Calculated properties

## tetragonal Ru₃Ta₅ (P4/mmm, #123)
MACE-MPA-0 (machine-learned potential) results
enthalpy of formation: -0.31 eV atom⁻¹

## tetragonal ZnAg₂AsS₄ (I4̄2m, #121)
WC results
remark: doubtful: it includes the strain energy of another functional's geometry
enthalpy of formation: -0.15 eV atom⁻¹

## monoclinic ZnSr₂Si₃ (Cm, #8)
r²SCAN results
enthalpy of formation: -0.34 eV atom⁻¹

## Sn4GeSi3 (R3m)
BEEF-vdW results
enthalpy of formation: 0.22 eV atom⁻¹

## rhombohedral Hg₃PbSeTe₃ (R3m, #160)
vdW-DF3-opt1 results
enthalpy of formation: -0.07 eV atom⁻¹

## tetragonal HfScSb (P4/nmm, #129)
SOGGA results
enthalpy of formation: -0.73 eV atom⁻¹

## rhombohedral barium hexafluorosilicate (R3̄m, #166)
PBEsol+D3 results
remark: doubtful: it includes the strain energy of another functional's geometry
enthalpy of formation: -3.80 eV atom⁻¹
experiment: formation enthalpy = -2894 kJ/mol (298 K)

## triclinic WScMg₂S₃O₃ (P1, #1)
WC results
remark: doubtful: it includes the strain energy of another functional's geometry
enthalpy of formation: -1.84 eV atom⁻¹

## orthorhombic Sn₂S₃Te (Pmn2₁, #31)
r²SCAN+D3(BJ) results
enthalpy of formation: -0.44 eV atom⁻¹

## orthorhombic HfPd₅ (Cmmm, #65)
r²SCAN results
enthalpy of formation: -0.65 eV atom⁻¹

## BaPdZn2Si (I4mm)
HSE06 results
enthalpy of formation: -0.47 eV atom⁻¹

## InNbO3 (R3m)
RPA@r²SCAN results
enthalpy of formation: -2.12 eV atom⁻¹